First-principles data

1. LuGe2 (Cmcm): DFT-PBEsol net magnetic moment 0.00 μB per atom